Zr occupying Cu sites at the (211) twin boundary of θ-CuAl2, solute on the Cu site 3.6 Å away from the interface plane, boundary area of 0.74 nm² per solute atom / r2SCAN meta-GGA (remark: not checked against measurements; a lower, rearranged form isn't counted) / segregation energy from substitutional solution in the CuAl2 bulk (negative when the solute is bound): -0.39 eV
Mn substituting for Al at the coincidence interface of Al-terminated θ-CuAl2(001) with Ti(0001), replacing aluminum 3.5 Å away from the interface, one solute atom every 1.08 nm², titanium strained 0.1% and -3.6% to fit a 3:15 ratio of surface cells at 15° rotation / r2SCAN meta-GGA (remark: not checked against measurements; an idealized interface, with no sites tried inside the Ti; the partner has distorted; the host has moments that may be an artifact; the interface was relaxed in a higher electronic state) / segregation energy from substitutional solution in the CuAl2 bulk (negative when the solute is bound): -0.09 eV